Simulation summary

* monoclinic KOsOBr4 (C2/m, monoclinic): DFT-LDA (remark: doubtful: it includes the strain energy of another functional's geometry) formation energy -1.19 eV per atom
* tetragonal intermetallic OsIn3 (P4_2/mnm, tetragonal): rSCAN (remark: doubtful: it includes the strain energy of another functional's geometry) formation energy -0.07 eV per atom